{"formula": "CaMg6VO8", "sg": "P4/mmm", "case": "neutral magnesium vacancy defect (site 2 of 3), 32-atom cell", "xc": "BLYP", "net μ_spin per cell [μ_B]": 4, "largest local magnetic moment (spin contribution) [μ_B]": 1.812}
{"formula": "Ca2Pd3Sb4", "sg": "I4/mmm", "case": "neutral palladium vacancy defect (site 2 of 3), 36-atom cell", "xc": "r²SCAN", "average outward relaxation of the first-neighbor shell around the defect [Å]": -0.102, "maximum displacement of a host atom from its unrelaxed position [Å]": 0.107}